Relaxed structures from a DFT study of a free-standing (011) film of 5 cation layers cut from polar orthorhombic (Pmn21) HfO2; indexed on a 3.4 × 5.1 × 3.8 Å cell, at +1.5% biaxial strain, bare

They can include metastable forms, forms that only their symmetry keeps from distorting, and reference structures, such as a clean host or a free molecule. Many lattices were held, and may come from another functional. Learned potentials proposed many of the starting structures, and made any amorphous part.

A film (20 Hf and 40 O atoms), relaxed in r2SCAN+rVV10:
60
Lattice="6.9136 0 0 3.4568 6.4732 0 0 0 28.9" pbc="T T F"
O 4.759 2.959 7.002
O 1.666 2.129 7.454
O 6.563 5.31 7.551
Hf 6.524 3.113 7.892
O 6.369 1.019 8.005
O 3.447 5.115 8.092
Hf 1.456 0.202 8.15
Hf 3.346 3.065 8.386
Hf 8.437 5.996 8.424
O 3.52 0.948 8.935
O 8.219 4.039 9.103
O 5.299 3.294 9.455
O 1.285 0.45 10.101
O 8.753 6.239 10.473
O 3.093 2.886 10.667
Hf 3.276 0.733 11.018
Hf 8.468 4.206 11.229
O 6.524 5.176 11.219
Hf 5.141 3.638 11.432
O 7.081 2.701 11.48
Hf 6.858 0.693 11.675
O 3.629 5.01 12.016
O 4.862 1.616 12.167
O 1.906 0.915 12.535
O 8.338 4.583 13.235
O 5.401 3.837 13.626
O 6.627 0.487 13.782
Hf 3.378 4.785 14.134
O 3.178 2.767 14.325
Hf 5.112 1.854 14.372
Hf 1.798 1.232 14.529
O 3.732 0.32 14.575
Hf 6.989 4.775 14.766
O 7.197 2.599 15.118
O 4.966 5.723 15.274
O 8.942 4.977 15.665
O 5.004 2.171 16.365
O 2.048 1.471 16.733
O 6.738 4.55 16.884
Hf 6.965 2.394 17.225
O 6.743 0.386 17.42
Hf 5.227 5.922 17.468
O 3.843 4.384 17.681
Hf 8.813 5.354 17.671
Hf 3.635 2.355 17.882
O 3.818 0.201 18.233
O 8.528 3.322 18.427
O 5.625 2.637 18.799
O 5.068 6.267 19.445
O 9.062 5.522 19.797
O 3.39 2.139 19.965
Hf 3.565 0.022 20.514
Hf 1.93 3.565 20.476
Hf 5.454 2.885 20.75
O 6.92 4.446 20.808
O 7.455 2.068 20.895
Hf 3.843 6.448 21.008
O 3.804 4.25 21.349
O 5.244 0.959 21.446
O 2.151 0.128 21.898
